(0001)-oriented β-Si3N4 with 6.0 NH2 and 6.0 NH surface species per nm², band of the Si-N stretch of NH2 bonded to Si (one mode per cell) at the reacting site after the step N-H* + N-HfCl3* → (N)2HfCl2* + HCl (earlier: HfCl4 binds at N-H and loses Cl as HCl), cell covering 1.5 square nanometres by rev-vdW-DF2 (remark: such values missed their lab check in r2SCAN+rVV10; the product may have lower forms) → harmonic wavenumber 879 cm-1
α-cristobalite SiO2(101) with 4.9 single silanols per nm², band of the symmetric C-H stretch of CH2 bonded to two C (mixed with the C-H stretch of CH2 bonded to two C; one mode per cell) at the reacting site after the step O-H* + Ir(MeCp)(chd) → O-Ir(chd)* + MeCpH (chd = 1,3-cyclohexadiene), 1.6 nm² cell by rev-vdW-DF2 (remark: such values missed their lab check in r2SCAN+rVV10; the product may have lower forms) → harmonic wavenumber 2914 cm-1
bare InP(110), band of the symmetric Hf-Cl stretch of Cl bonded to Hf and In (mixed with the Hf-P stretch of P bonded to Hf and three In; one mode per cell) at the reacting site after the step HfCl4 → HfCl3* + Cl*, cell covering 1.5 square nanometres by r2SCAN+rVV10 (remark: noisy force constants; the product may have lower forms) → harmonic wavenumber 347 cm-1
H2S/zb-ZnS(110) (one molecule per top-layer Zn, 1/3 dissociated into SH and H), band of the rock of SH2 bonded to Zn (mixed with the wag of SH2 bonded to Zn; the higher in wavenumber of 2 such; one mode per cell) at the reacting site before the step S-H* + HfCl4 → S-HfCl3* + HCl, cell covering 1.2 square nanometres by r2SCAN+rVV10 → harmonic wavenumber 675 cm-1, harmonic wavenumber with D in place of H 482 cm-1
bare Mo(110), band of the rock of CH3 bonded to O (2 modes per cell) at the reacting site before the step OMe* → O* + CH3* (earlier: OMe is adsorbed alone), 1.1 nm² cell by PBEsol (remark: such values missed their lab check in r2SCAN+rVV10) → harmonic wavenumber (intensity-weighted mean) 1113 cm-1
zinc-blende SiGe in F-43m, B on Ge's site next to P on Ge's site, an ordered alloy, charge 0, Cs symmetry, local vibrational mode: the highest of 10 by HSE06 at r2SCAN's lattice → harmonic wavenumber (64-site cell, one k-point) 633 cm-1
gallium monoarsenide (GaAs), defect pair of substitutional boron on the gallium site and substitutional copper on the gallium site (B_Ga–Cu_Ga), charge -2, Cs symmetry, local vibrational mode: the 2nd highest of 3 by RPBE at r2SCAN's lattice → harmonic wavenumber (64-site cell, one k-point) 504 cm-1
bare Ru(0001), gain peak (mostly the umbrella of CH3 bonded to C) in the infrared difference spectrum (after less before, reacting groups only, field normal to the surface, 20 cm-1 line width) of the step AlMe2(OiPr) → AlMe(OiPr)* + Me*, 1.0 nm² cell by r2SCAN+rVV10 (remark: such values missed their lab check in r2SCAN+rVV10; the product may have lower forms) → harmonic wavenumber 1391 cm-1
otherwise hydrogen-terminated Si(111) surface, band of the antisymmetric deformation of SiH3 bonded to Si (4 modes per cell) at the reacting site after the step Si2H6(g) → SiH3* + SiH3* (at two neighbouring top atoms (bare Si and bare Si)), cell covering 1.2 square nanometres by r2SCAN+rVV10 (remark: the product may have lower forms) → harmonic wavenumber (intensity-weighted mean) 933 cm-1, harmonic wavenumber with D in place of H 669 cm-1
hydroxylated (0001) surface of α-Al2O3 at a bridging OH coverage of 15.3 nm⁻², band of the Hf-O stretch of OH bonded to Hf (one mode per cell) at the reacting site after the step O-H* + O-Hf(OH)3* → (O)2Hf(OH)2* + H2O (earlier: HfCl4 binds at O-H and loses Cl as HCl, then H2O replaces the grafted group's Cl with OH, releasing HCl (three times)), cell covering 1.4 square nanometres by PBEsol (remark: such values missed their lab check in r2SCAN+rVV10; the product may have lower forms) → harmonic wavenumber 616 cm-1
amorphous HfO2 surface model (OH coverage = 6.7 nm⁻²), band of the bend of OH bonded to two Hf (mixed with the symmetric Hf-O stretch of OH bonded to two Hf; the 6th highest in wavenumber of 6 such; 2 modes per cell), cell covering 1.2 square nanometres by PBEsol (remark: such values missed their lab check in r2SCAN+rVV10; one small patch, and a learned potential made the glass; less sure, as it couples to atoms that were held) → harmonic wavenumber (intensity-weighted mean) 455 cm-1
otherwise H-covered 3C-SiC(001)-2×1, band of the bend of SiH bonded to two C and Si (the higher in wavenumber of 2 such; one mode per cell) beside the reacting site before the step C2H2(g) → C2H2* (at the two atoms of one dimer (bare Si and bare Si)), cell covering 1.5 square nanometres by rev-vdW-DF2 (remark: less sure, as it couples to atoms that were held) → harmonic wavenumber 707 cm-1
pristine Rh(111) slab, band of the antisymmetric Rh-O stretch of O bonded to C and three Rh (mixed with the skeletal bend at Rh bonded to O and 9 Rh; the higher in wavenumber of 2 such; one mode per cell) at the reacting site before the step OMe* + H* → MeOH (earlier: MeOH dissociates at a bond to H), cell covering 1.0 square nanometres by PBEsol (remark: such values missed their lab check in r2SCAN+rVV10) → harmonic wavenumber 350 cm-1
hexagonal lanthanum sesquioxide, defect pair of substitutional aluminum on the lanthanum site and substitutional aluminum on the lanthanum site (Al_La–Al_La), charge 0, Ci but nearly C2h symmetry, local vibrational mode: the 5th highest of 7, mostly of atoms other than the defect's Al and Al by r2SCAN (remark: its lab check passed, but had no case like this) → harmonic wavenumber 670 cm-1
gallium mononitride (GaN), defect pair of substitutional oxygen on the nitrogen site and the fluorine interstitial (O_N–F_i), charge 0, Cs symmetry, local vibrational mode: the highest of 5, mostly of atoms other than the defect's O and F by PBEsol at r2SCAN's lattice (remark: may lie within the host's longitudinal optical band) → harmonic wavenumber (72-site cell, one k-point) 758 cm-1
zinc-blende GaP in F-43m, Cd on Ga's site next to Si on Ga's site, charge 0, Cs symmetry, local vibrational mode: the 2nd highest of 3 by PBEsol at r2SCAN's lattice → harmonic wavenumber (64-site cell, one k-point) 446 cm-1
clean Ge(100)-p(2×2) with buckled dimers, band of the symmetric N-C stretch of CH3 bonded to N (the lower in wavenumber of 2 such; one mode per cell) at the reacting site after the step Hf(NMe2)4 → Hf(NMe2)3* + NMe2*, cell covering 1.3 square nanometres by rev-vdW-DF2 (remark: the product may have lower forms) → harmonic wavenumber 888 cm-1
cubic Sc2O3 in Ia-3, F on O's site next to interstitial H, charge 0, C1 symmetry, local vibrational mode: the 3rd highest of 3 by HSE06 at r2SCAN's lattice → harmonic wavenumber (80-site cell, one k-point) 928 cm-1
beta-gallium sesquioxide in C2/m, defect pair of substitutional titanium on the gallium site and the hydrogen interstitial (Ti_Ga–H_i), charge +1, at a 6-fold site of Ga, C1 symmetry, local vibrational mode: the highest of 2, mainly a stretch of O-H by PBEsol at r2SCAN's lattice (remark: rough, as the stretch pulls hard on its neighbours) → harmonic wavenumber 3035 cm-1
anatase titanium(IV) oxide, defect pair of substitutional magnesium on the titanium site and substitutional nitrogen on the oxygen site (Mg_Ti–N_O), charge 0, C1 symmetry, local vibrational mode: the only one, mainly a stretch of O-N by r2SCAN (remark: its lab check passed, but had no case like this) → harmonic wavenumber 1042 cm-1, harmonic wavenumber (¹⁵N in place of ¹⁴N at the defect's N) 1025 cm-1, harmonic wavenumber (¹⁸O in place of ¹⁶O at an O 1.37 Å from the defect's N) 1013 cm-1
wurtzite ZnO in P63mc, Li on Zn's site next to Si on Zn's site, charge +1, Cs symmetry, local vibrational mode: the 2nd highest of 8 found about its light atoms, mainly a stretch of O-Si by r2SCAN (remark: its lab check passed, but had no case like this; further local modes may be missing) → harmonic wavenumber 822 cm-1, harmonic wavenumber (³⁰Si in place of ²⁸Si at the defect's Si) 810 cm-1, harmonic wavenumber (¹⁸O in place of ¹⁶O at an O 1.66 Å from the defect's Si) 808 cm-1
CuAu-I ordered In0.5Ga0.5As, defect pair of an indium vacancy and the hydrogen interstitial (V_In–H_i), In and Ga in alternate (001) planes (the real alloy is mostly random), charge -2, Cs symmetry, local vibrational mode: the 3rd highest of 3, a bend or wag of H across its bond to As by r2SCAN → harmonic wavenumber 500 cm-1, harmonic wavenumber (64-site cell, one k-point) 500 cm-1, harmonic wavenumber (D in place of the defect's H) 361 cm-1
pristine Ir(111) slab, band of the antisymmetric N-C stretch of CH3 bonded to N (mixed with the rock of CH3 bonded to N; the lower in wavenumber of 2 such; one mode per cell) at the reacting site after the step SiMe3* → SiMe2* + Me* (earlier: SiMe3(NMe2) dissociates at its bond to NMe2), cell covering 1.0 square nanometres by PBEsol (remark: such values missed their lab check in r2SCAN+rVV10; the product may have lower forms) → harmonic wavenumber 987 cm-1
amorphous InGaZnO4 surface model (OH coverage = 6.9 nm⁻²), band of the symmetric N-C stretch of CH2 bonded to C and N (mixed with the C-C stretch of CH3 bonded to C; rock of CH3 bonded to C; the higher in wavenumber of 2 such; one mode per cell) at the reacting site before the step O-H* + O-SiH2(NEt2)* → (O)2SiH2* + HNEt2 (earlier: SiH2(NEt2)2 binds at O-H and loses NEt2 as HNEt2), cell covering 1.2 square nanometres by PBEsol (remark: such values missed their lab check in r2SCAN+rVV10; one small patch, and a learned potential made the glass) → harmonic wavenumber 1016 cm-1